With HSE06 ΔSCF on r²SCAN+rVV10 geometries, we obtain for a surface Hf atom (bonded to 4 O and 2 F, and to F of the adsorbate; 1.1 Å below the adsorbate-free surface's top heavy atom) beside intact adsorbed CF4 on F-terminated monoclinic HfO$_2$(001) (7.6 bridging F/nm²) (at a coverage of 0.95/nm²) (remark: its lab check passed, but had no case like this; one of several forms of this termination; the surface is metastable, as it has a lower form; its calibration, in a metal, may not carry over; less sure for a transition metal in a compound) a BE(Hf 4f7/2) relative to E$_{vac}$ of the surface prior to adsorption (single-line experimental calibration) of 22.83 eV.